Simulation summary

Q: What does r²SCAN+D3(BJ) give for As1 Hg2 I2 (space group P-1, No. 2) (on the lattice of Hg2SbI2) (remark: without LO-TO splitting)?
A: The highest optical phonon frequency at Γ is 241 cm-1.

Task: estimate the r2SCAN result for Cu1 Mg1 Si1 (space group P4/nmm, No. 129) (remark: without LO-TO splitting).
Answer: highest optical phonon frequency at Γ 331 cm-1

Q: What does r2SCAN give for Nb2 Ru1 (space group P-3m1, No. 164) (at 6 GPa) (remark: without LO-TO splitting)?
A: The highest optical phonon frequency at Γ is 257 cm-1.

Task: estimate the PBEsol result for Ge1 Te4 Zn2 (space group I-42m, No. 121) (-0.75% uniaxial strain along [100]) (remark: without LO-TO splitting).
Answer: highest optical phonon frequency at Γ 220 cm-1